Simulation summary

the saddle point for the gas-phase Mo(OH)₂F₄ + H₂O → Mo(OH)₃F₃ + HF protonolysis reaction (singlet pathway) was studied in ωB97X-D3(BJ), where its length of the breaking Mo–F bond equals 2.23 Å, its Mo–F Mayer BO (bond being broken) equals 0.44, its length of the breaking H–O bond equals 1.27 Å, its H–O Mayer BO (bond being broken) equals 0.36, its bond-forming Mo···O distance equals 2.05 Å and its MBO(Mo···O) for the bond being formed equals 0.76.
barium-doped Hf₀.₅Zr₀.₅O₂ in the polar Pca2_1 phase, Ba on 3.12% of cation sites with compensating V_O on 1.56% of O sites (epitaxial constraint: polar phase (111), biaxial strain +1%, orientation of lowest energy for this phase, 1 SQS, Zr₁₆Hf₁₅BaO₆₃) was studied in r2SCAN+rVV10 (remark: not checked against measurements), where its shortest lattice parameter of the pseudocubic cell equals 5.065 Å, its intermediate axis length of the pseudocubic unit cell equals 5.104 Å and its maximum pseudocubic lattice parameter equals 5.294 Å.
the reaction Ni(CO)4(g) + Al(CH3)3(g) → NiAl(s) + 3/2 C2H6(g) + 4 CO(g) was studied in ωB97M-V with measured sublimation enthalpies and rev-vdW-DF2's formation energy of the solid (remark: this method missed its lab check), where its enthalpy of reaction at 298 K equals -1.18 eV.
NH2 adsorbed on α-cristobalite SiO2(101) with 4.9 Si-H per nm² (coverage 0.61 per nm², intact) was studied in rev-vdW-DF2//r2SCAN+rVV10 (remark: not checked against measurements; at best metastable, as a reacted form is lower in r2SCAN+rVV10), where its E_ads (negative for stable adsorption) equals -0.12 eV.
A substitutional sulfur atom next to a fluorine interstitial in diamond-cubic Ge (at the measured lattice, charge +1, C3v symmetry, atom: the defect's F, with 1 Ge as neighbours) was studied in DFT (r2SCAN) (remark: the cell may be too small), where its ωE (stiffest axis, all other atoms clamped) equals 437 1/cm, its ν̃_E (intermediate-stiffness axis, all other atoms fixed) equals 239 1/cm and its lowest vibrational wavenumber from the single-atom partial Hessian (all other atoms frozen) equals 237 1/cm.
Within r2SCAN+rVV10, the etch step (*N)2(*NH)Si(NH2) + HF(g) → (*N)(*NH)SiF(NH2) + *NH (HF breaking the Si-N back bond (to *N), with a neighbouring group of the surface as the proton's relay) on amorphous Si₃N₄ substrate covered with NH₂ at 4.3 per nm² and NH at 4.3 per nm² (reacting Si initially has N nearest neighbors at 1.71, 1.71, 1.81 and 1.85 Å and loses its bond to the one at 1.85 Å, 1.16 nm² cell) (remark: not checked against measurements; one patch of a glass that a learned potential made; one site of one small amorphous model; the surface is metastable, as it has a lower form) is found to have a reaction energy at the most favourable site found (product relative to separated reactants) of -2.32 eV.
An ordered monolayer of the amine C10H6F17N (R-NH2 → RNH2*, R = 1H,1H,2H,2H-perfluorodecyl) on clean rhenium (0001) surface was studied in r2SCAN+rVV10 on rev-vdW-DF2 geometries (remark: not checked against measurements; a small difference, which magnifies errors), where its incremental reaction energy per added molecule (2.54 → 3.05 nm⁻², negative if exothermic) equals -1.6 eV and its incremental reaction energy per added molecule (3.05 → 3.81 nm⁻², negative if exothermic) equals -1.8 eV.
Within RPBE on r2SCAN geometries, Re on Ta's site in amorphous Ru37Ta37N26 (mean over sites) (remark: not checked against measurements; a learned potential made the glass; only 2 sites gave a value; sites were chosen for an easy hop of the host's atom) is found to have an Em into a neighbouring V_Ta of 1.51 eV.
A phosphorus substitutional on silicon next to an oxygen-site vacancy in HfSiO₄ (I4₁/amd, no. 141) (charge 0, spin 1/2, about Cs symmetry, nucleus: Hf with 7 O at 2.11 to 2.28 Å, 3.58 Å from the atom with the most spin) was studied in hybrid DFT (HSE06) (remark: hardly checked against measurements for such a metal; this charge is never the stable one; the orbital term is left out, and may be large; the isotropic part lacks core polarization), where its hafnium-177 hyperfine interaction tensor eigenvalue closest to zero equals 63.5 MHz, its principal component of A(¹⁷⁷Hf) with the second-largest magnitude equals 74.8 MHz and its ¹⁷⁷Hf A-tensor eigenvalue of largest magnitude equals 91.1 MHz.
The band of the umbrella of CH3 bonded to C (the higher in wavenumber of 2 such; one mode per cell) at the reacting site after the step Ru(dmbd)(CO)3 → Ru(dmbd)(CO)2* + CO* (dmbd = 2,3-dimethylbutadiene) on bare W(110) (1.1 nm² cell) was studied in rev-vdW-DF2 (remark: not checked against measurements; the product may have lower forms), where its surface-normal component of the infrared intensity per cell equals 1.9 km/mol.
Within hybrid DFT (HSE06), F_O in low-density a-InGaZnO₄ (4.75 g/cm³) (at an O position whose bonds measured 1.86 and 1.89 Å to Ga and 2.23 Å to In before the defect was introduced) (remark: a learned potential made the glass; not checked against measurements; one site in one model) is found to have a Fermi level, counted upwards from the conduction band minimum, at which the ion takes two electrons and parts into a neutral O vacancy and a distant ion (charge +1) of 0.42 eV.
Within PW6B95-D3(BJ)//ωB97X-D3(BJ), the reactant complex of the gas-phase protolysis WH2Cp2 + H2O2 → WH(OOH)Cp2 + H2 (singlet) (remark: not checked against measurements) is found to have a 298 K enthalpy referenced to the isolated reactants of -32.9 kJ mol⁻¹.
Within PBEsol at r2SCAN's lattice, a silicon substitutional on yttrium next to a silicon substitutional on yttrium in cubic Y₂O₃ (defect charge +2, C1 point symmetry) is found to have a Si–O separation averaged over 4 neighbouring O atoms around the defect's other Si atom of 1.696 Å and a mean separation of one of the defect's two silicon atoms from 4 neighbouring oxygen atoms of 1.695 Å.
Au on Mg's site in MgO (Fm-3m) (charge 0, spin 1/2, about D4h symmetry, nucleus: Mg with 6 O at 1.93 to 2.13 Å, 4.3 Å from the atom with the most spin, mean of 2 alike) was studied in PBEsol on HSE06 geometries, where its ²⁵Mg quadrupolar coupling constant CQ equals -10.4 MHz and its local spin population from Voronoi analysis equals -0.001 electrons.
Within LAK on r2SCAN geometries, an In atom (bonded to 5 O; to 4 O without the defect; 2.80 Å from the defect) at interstitial H (charge -1; as a hydroxyl; nearest metals Ga at 2.3 Å, In at 2.8 Å, In at 2.8 Å, In at 2.9 Å and Ga at 2.9 Å) in a-InGaZnO (In:Ga:Zn = 2:3:1) (remark: such values missed their lab check, which had only other elements; a learned potential made the glass; metals trap two of the electrons, and in HSE06 such forms are almost never as stable as charge +1; includes a lasting rearrangement of the glass) is found to have a ¹¹⁵In nuclear quadrupole coupling constant (C_Q) of -299 MHz.
Within r2SCAN with semicore states, a Zn atom (bonded to 4 O at 1.85 to 2.00 Å) in a-Ga-Zn-O (cation ratio Ga:Zn = 2:1) (sample 4, generated by quenching, no defect introduced) (remark: such values missed their lab check; a learned potential made the glass) is found to have a C_Q (e²qQ/h) of ⁶⁷Zn of -16.9 MHz.
Within r2SCAN ΔSCF, Ca on Al's site next to a vacancy of O in alpha-Al2O3 (R-3c) (charge -1, atom: O with 3 Al at 1.79 to 1.91 Å and 1 Ca at 2.10 Å, 2.1 Å from the defect) (remark: such values missed their lab check) is found to have an O 1s core-level shift relative to the perfect crystal of -1.13 eV, an O 1s initial-state CLS vs. defect-free bulk of -1.20 eV and a core-hole screening component of the oxygen 1s XPS chemical shift vs. the defect-free crystal of 0.07 eV.
Within TASK, a missing nitrogen atom near the interface of Al₀.₅Ga₀.₅N coherently grown on GaN(0001) (1.5 Å into Al₀.₅Ga₀.₅N off interface 2, where GaN presents its N face (000-1) to Al₀.₅Ga₀.₅N, 2×Al + 2×Ga coordination) (remark: one site in one model; the same calculation in HSE06 missed its lab check) is found to have a thermodynamic charge-state transition energy (+1/0) from the valence band top of GaN of 2.77 eV and a thermodynamic charge-state transition energy (0/-1) from the valence band top of GaN of 3.06 eV.
Within r2SCAN on r2SCAN+rVV10 geometries, a surface Hf atom (bonded to 4 O and 2 F, and to Cl of the adsorbate; 1.0 Å below the adsorbate-free surface's top heavy atom) beside intact adsorbed SiMe3Cl on fluorinated monoclinic HfO2(001), with 7.6 bridging F per nm² (coverage 0.95 per nm²) (remark: one of several forms of this termination; the surface is metastable, as it has a lower form; at best metastable, as a reacted form is lower) is found to have a Q_Bader of Hf (ground state) of 2.64 e and a Q_Bader of Hf (final state, incl. core-hole charge) of 2.80 e.
the gas-phase abstraction Co(Me-amd)2 + H → Co(CH3NC(CH3)NCH2)(Me-amd) + H2 (Me-amd: N,N'-dimethylacetamidinate) was studied in ωB97X-D3(BJ), where its length of the new H-H bond in the second product equals 0.76 Å and its Mayer bond order of the new H-H bond in the second product equals 1.00.
The O atom (of those within 4 Å) whose 1s level changes most at interstitial H (charge -1) in a-In-Zn-O (cation ratio In:Zn = 2:1) was studied in HSE06 on r2SCAN geometries (remark: such values missed their lab check; a learned potential made the glass; some sites may ionize in a larger cell; some sites aren't minima in HSE06; some sites include a lasting rearrangement of the glass; most sites probably have a lower form), where its average magnitude of C_Q = e²qQ/h for ¹⁷O across 33 sites equals 3.59 MHz, its lowest absolute value of C_Q(¹⁷O) across 33 sites equals 1.21 MHz, its maximum magnitude of the ¹⁷O quadrupolar coupling constant C_Q over 33 sites equals 5.91 MHz, its 1σ width of the distribution of oxygen-17 quadrupolar coupling (C_Q) magnitudes over 33 sites equals 1.28 MHz, its mean absolute ¹⁷O NQCC (C_Q) for the 4 sites with a first coordination shell of 2 In and 1 Zn equals 4.91 MHz and its mean absolute ¹⁷O NQCC (C_Q) for the 4 sites with a first coordination shell of 2 In and 2 Zn equals 3.48 MHz.
a pair of neutral Re and Tl atoms in vacuum (lowest-lying state found, measured from the free-atom dissociation limit) was studied in scalar-relativistic r2SCAN (remark: not checked against measurements; lacks spin-orbit coupling, which matters here), where its E_int at R = 2 Å equals 3.815 eV, its E_int at R = 2.2 Å equals 0.651 eV, its E_int at R = 2.4 Å equals -0.665 eV and its E_int at R = 2.6 Å equals -1.265 eV.
an α-In2Se3-type monolayer of Al2S2Se (S-Al-S-Al-Se from the bottom) (the polar form is the one with its fourfold metal below, uniform polarization reversal at fixed lattice) was studied in DFT (r2SCAN) (remark: not checked against measurements), where its polarization reversal barrier out of the polar state equals 241.48 meV per 5-atom cell and its Eb (reversed → polar) equals 184.17 meV per 5-atom cell.
An O atom (bonded to 1 Ga and 2 Zn; 2.82 Å from the defect) at an O vacancy holding one H (charge +1; as H on metal; the missing O was bonded to 1 Ga and 3 Zn; nearest metals Ga at 1.8 Å, Zn at 2.0 Å, Zn at 2.3 Å, Zn at 3.1 Å and Ga at 3.4 Å) in a-Ga-Zn-O (cation ratio Ga:Zn = 1:2) was studied in DFT (r2SCAN) (remark: not checked against measurements; a learned potential made the glass; includes a lasting rearrangement of the glass; without the cell's charged background, about 0.2 eV higher per unit of positive charge; with the core hole its sign may differ), where its O 1s BE shift (initial state only) vs. mean O BE of the defect-free film equals -0.09 eV and its initial-state oxygen 1s core-electron binding energy minus that of the same atom without the defect equals 0.24 eV.
A Ga atom (bonded to 4 O; 2.71 Å from the defect) at an O vacancy with one H 4.1 Å away (charge -1; as H on metal; the missing O was bonded to 3 In and 1 Ga; the metals nearest to the vacant site are In at 1.6 Å, In at 1.7 Å, In at 2.5 Å, In at 3.3 Å and In at 3.4 Å) in a-InGaZnO (In:Ga:Zn = 4:1:1) was studied in DFT (r2SCAN) (remark: not checked against measurements; a learned potential made the glass; it may ionize in a larger cell; metals trap two of the electrons, and in HSE06 such forms are almost never as stable as charge +1; without the cell's charged background, about 0.2 eV higher per unit of positive charge; with the core hole its sign may differ), where its Ga 1s BE shift (initial state only) vs. mean Ga BE of the defect-free film equals -0.66 eV and its initial-state gallium 1s core-electron binding energy minus that of the same atom without the defect equals -0.65 eV.
the reaction SiH3CH3* → SiH2CH3* + H* on Co/Si-terminated CoSi(100) precovered with 0.6 iPr-dad per nm² (1.56 nm² cell, iPr-dad: 1,4-diisopropyl-1,4-diazabutadiene) was studied in harmonic transition-state theory on r2SCAN+rVV10//rev-vdW-DF2 (remark: the same calculation in rev-vdW-DF2 missed its lab check on clean surfaces' barriers; the energy of spin polarization is rev-vdW-DF2's; an adsorbed state may be short-lived; it may split as it lands; the slab's lower magnetic state isn't used), where its 200 °C forward rate constant, log10(k/s⁻¹) equals 11.0, its 300 °C forward rate constant, log10(k/s⁻¹) equals 11.4 and its 400 °C forward rate constant, log10(k/s⁻¹) equals 11.7.
near-interface Ge_Si in an a-SiO₂/a-InGaZnO₄ stack (0.9 Å into the amorphous SiO2 from interface 2, at a site bonded to 4 O, Fermi level at the VBM of amorphous InGaZnO4, against Ge and Si) was studied in DFT (r2SCAN) (remark: one site in one model; not checked against measurements), where its ΔEf, charge state 0 equals 3.53 eV.
Within HISS + transition-state theory with a kT/h prefactor, an O vacancy near the interface of SiO2 on Si(001) (model 2) (1.4 Å into the Si from interface 1, total charge 0, reaction: Si-Si + H2S → Si-SH + H-Si) (remark: one path at one site in one model; may include a change elsewhere in the stack; not checked against measurements) is found to have a log10 of the ZPE-corrected forward rate constant in s⁻¹ at 125 °C of -2.7, a log10 of the ZPE-corrected forward rate constant in s⁻¹ at 400 °C of 3.9, a common logarithm of the zero-point-corrected back-reaction rate in s⁻¹ at 125 °C of -10.7 and a common logarithm of the zero-point-corrected back-reaction rate in s⁻¹ at 400 °C of -0.8.
A silver substitutional on germanium in rutile GeO₂ (P4₂/mnm, no. 136) (charge 0, spin 1/2, about D2h symmetry) was studied in DD-PBE0 on HSE06 geometries, where its sum of Ag atomic spin populations equals 0.41 electrons, its sum of Ge atomic spin populations equals 0.01 electrons and its sum of O atomic spin populations equals 0.58 electrons.
The band of the symmetric Ru-C stretch of C bonded to two C and three Ru (mixed with the Ru-C stretch of CH bonded to two C and Ru; one mode per cell) at the reacting site after the step C5H5* → C5H4* + H* (earlier: Cp is adsorbed alone) on bare Ru(0001) (1.0 nm² cell) was studied in DFT (PBEsol) (remark: not checked against measurements; the product may have lower forms), where its surface-normal component of the infrared intensity per cell equals 2.4 km/mol.
Within LAK on r2SCAN geometries, a Zn atom (bonded to 5 O; 3.88 Å from the defect) at an O vacancy with one H 2.9 Å away (charge -1; as H on metal; the missing O was bonded to 2 Ga and 1 Zn; the metals nearest to the vacant site are In at 2.1 Å, In at 2.1 Å, Zn at 2.2 Å, Zn at 3.3 Å and Ga at 3.4 Å) in a-InGaZnO (In:Ga:Zn = 2:1:2) (remark: such values missed their lab check; a learned potential made the glass; it may ionize in a larger cell; metals trap two of the electrons, and in HSE06 such forms are almost never as stable as charge +1; includes a lasting rearrangement of the glass) is found to have a C_Q (e²qQ/h) of ⁶⁷Zn of -18.5 MHz.
An O atom (of a hydroxyl; neighbours In at 2.10 Å (which has 5 O), In at 2.23 Å (6 O); H at 0.969 Å; 0.97 Å from the defect) at interstitial H (charge -1; as a hydroxyl; nearest metals In at 2.5 Å, In at 2.6 Å, In at 2.6 Å, Ga at 2.7 Å and Zn at 3.0 Å) in amorphous In-Ga-Zn oxide (In:Ga:Zn = 5:1:3) was studied in DFT (r2SCAN) (remark: such values missed their lab check; a learned potential made the glass; it may ionize in a larger cell; metals trap two of the electrons, and in HSE06 such forms are almost never as stable as charge +1), where its ¹⁷O C_Q equals -6.27 MHz and its EFG tensor asymmetry equals 0.10.